Calculated properties

RPBE//rev-vdW-DF2 predicts that the reaction Hhfac* → hfac* + H* on Ru(0001) (Hhfac: hexafluoroacetylacetone (enol), hfac: hexafluoroacetylacetonate) has a forward activation barrier from the adsorbed reactant of 0.79 eV and an Ea,app (from the gas-phase reactant) of 0.67 eV.
RPBE//rev-vdW-DF2 predicts that 1,3-CHD* → cyclo[CH₂CHCHCHCHCH]* + H* on the Mo(110) surface (chd: 1,3-cyclohexadiene) has a forward activation barrier from the adsorbed reactant of 0.29 eV and an Ea,app (from the gas-phase reactant) of -0.71 eV.